According to DFT-r2SCAN, YFe$_2$B$_2$ (space group I4/mmm) has a Fermi-level density of states of 0.33 per eV per atom.
According to r2SCAN+U, RbPu$_2$F$_7$ (space group Cmmm) has an abs(m$_{spin}$) on Pu (SOC) of 4.23 μB.
At the DFT-r2SCAN level, Ti$_2$AgC (space group P6$_3$/mmc) shows a bare conduction-electron plasma energy E$_p$ of 3.07 eV, a minimum unscreened plasma energy over polarizations of 2.74 eV, a lowest bulk plasmon energy of 12.82 eV, a negative of the ratio of the real to the imaginary part of the permittivity at 633 nm of 0.15, a total solar absorptance of an opaque surface of 44 % and a luminous transmittance of a 10 nm thick film of 35 %.
According to DFT-r2SCAN, ZnReF$_6$ (space group R$\bar{3}$) has a modulus of elasticity in shear of 24.4 GPa, an elastic modulus of 57.1 GPa, a Poisson ratio of 0.17, a D$_{calc}$ of 5.85 g/cm³, a bulk modulus −V(∂P/∂V) of 24.7 GPa and a universal anisotropy index A^U of 3.6.
At the DFT-r2SCAN level, YCrAl5 (space group P4/mmm) shows a Fermi-level density of states of 0.36 per eV per atom.
At the DFT-r2SCAN level, CaLaPd$_4$Sn$_2$ (space group P$\bar{6}$m2) shows a calcium electric field gradient (V$_{zz}$) of -1.66 ×10²¹ V/m², an EFG asymmetry parameter η at the Ca site of 0.00, a magnitude of the Ca quadrupole coupling constant of 1.64 MHz, a max. NQR freq. (Ca) of 0.352 MHz, a lanthanum electric field gradient (V$_{zz}$) of -9.18 ×10²¹ V/m² and an EFG asymmetry parameter η at the La site of 0.00.
At the DFT-r2SCAN level, V$_6$FePt (space group Pm$\bar{3}$) (remark: metallic, and in good metals electrons carry most of the heat) shows a B/G of 1.84, a longitudinal speed of sound of 6.46 km/s, a shear sound velocity of 3.63 km/s, a mean sound velocity v$_m$ of 4.03 km/s, a θ$_D$ of 509 K and a lower limit of lattice thermal conductivity of 1.4 W/(m·K).
According to DFT-r2SCAN, TaRu$_3$ (space group I4/mmm) (remark: metallic, and in good metals electrons carry most of the heat) has a Wiedemann–Franz electronic thermal conductivity at room temperature of 34 W/(m·K), a B/G of 2.14, a longitudinal speed of sound of 5.89 km/s, a shear sound velocity of 3.16 km/s, a mean sound velocity v$_m$ of 3.53 km/s, a θ$_D$ of 431 K and a lower limit of lattice thermal conductivity of 1.1 W/(m·K).
At the r2SCAN+rVV10 level, K2CeBiS4 (space group P2/m) shows a saturation magnetisation μ_0M_s of 0.053 T.
At the r2SCAN+rVV10 level, FrHgCmSe3 (space group Cmcm) shows an electron effective mass along [001] of 0.23 m_0, an electron effective mass m$_e$* along the a direction of 0.24 m_0 and an electron effective mass along b of 0.40 m_0.
At the r2SCAN+U level, Sr$_2$Ni(PO$_4$)$_2$ (space group P2$_1$/c) shows a number of 3d electrons per nickel atom in filled states of 8.2, a mean energy of the filled nickel 3d states measured from the valence band edge of -2.44 eV, a number of 3p electrons per phosphorus atom in filled states of 1.0, a mean energy of the filled phosphorus 3p states measured from the valence band edge of -5.11 eV, a number of 2p electrons per oxygen atom in filled states of 5.1 and a mean energy of the filled oxygen 2p states measured from the valence band edge of -2.87 eV.
At the DFT-r2SCAN level, Pd9Pt2Bi (space group P4/mmm) shows a magnetic moment of 0.20 Bohr magnetons per atom.
According to DFT-r2SCAN, La$_5$PdAg$_4$ (space group P4/mmm) has a R(450 nm) of 44 %, a R(550 nm) of 52 %, a R(633 nm) of 46 % and a R(650 nm) of 48 %.
According to r2SCAN+rVV10, Rb2NbSBr5 (space group I4mm) has a rubidium electric field gradient (V$_{zz}$) of -1.56 ×10²¹ V/m², an EFG asymmetry parameter η at the Rb site of 0.20, a magnitude of the Rb quadrupole coupling constant of 5.03 MHz, a max. NQR freq. (Rb) of 2.53 MHz, a niobium electric field gradient (V$_{zz}$) of -10.2 ×10²¹ V/m² and an EFG asymmetry parameter η at the Nb site of 0.00.
At the DFT-r2SCAN level, Fe$_2$NiAu (space group P4mm) shows a V/N of 13.1 Å^3/atom.
At the DFT-r2SCAN level, Pt$_2$HfSn (space group Cmcm) shows a L* of 77, a CIELAB red-green coordinate a* of -1, a b* of 2 and a C*$_{ab}$ of 3.
According to DFT-r2SCAN, In$_8$Bi (space group I4/mmm) has a number of 5s electrons per indium atom in filled states of 1.4, a band center ε_5s − E$_F$ of occupied In states of -4.47 eV, a number of 5p electrons per indium atom in filled states of 1.7, a band center ε_5p − E$_F$ of occupied In states of -3.52 eV, a number of 6s electrons per bismuth atom in filled states of 1.8 and a band center ε_6s − E$_F$ of occupied Bi states of -10.65 eV.
According to DFT-r2SCAN, Na3AgPu2S6 (space group C2/m) has an effective density of states for holes at room temperature of 5.5e+19 per cm³, a ΔE to next VB (same spin) of 0.25 eV and a splitting between the highest spin-up and highest spin-down valence states of 0.40 eV.
According to r2SCAN shifted to the HSE06 gap, GdY$_3$S$_6$ (space group P2$_1$/m) has a refractive index in the long-wavelength limit of 2.49, an ion-clamped dielectric constant of 6.20, a refractive index at a wavelength of 589 nm of 2.66, a long-wavelength birefringence of 0.027, an optical anisotropy Δn (589 nm) of 0.036 and a direct absorption onset at α = 1 μm⁻¹ of 2.59 eV.
According to DFT-r2SCAN, Cu$_2$CoGa (space group P4/mmm) has a saturation magnetisation μ_0M_s of 0.42 T and a spin polarization of the density of states at the Fermi level of 30 %.
According to DFT-r2SCAN, MgInGa4 (space group F-43m) has a L* of 96, a CIELAB red-green coordinate a* of 0.00, a b* of 0.00 and a C*$_{ab}$ of 0.00.
According to DFT-r2SCAN, Rb5Hg2F12 (space group C2/m) has a formation energy of -2.10 eV atom⁻¹.
At the DFT-r2SCAN level, LaCo$_2$AsN (space group Cmcm) shows a Fermi-level density of states of 0.53 per eV per atom.
According to DFT-r2SCAN, LiNi$_3$Si (space group Cmcm) has a L* of 78, a CIELAB red-green coordinate a* of 0.00, a b* of 6 and a C*$_{ab}$ of 6.